{"compound": "SrMgTi₂O₆", "space_group": "Fm-3m, no. 225", "method": "DFT (PBEsol)", "electron effective mass m* [m_e]": 0.55}
{"compound": "Fr₄BiAsSb₄", "space_group": "Fmm2, no. 42", "method": "r²SCAN+SOC", "calculated band gap [eV]": 0.48}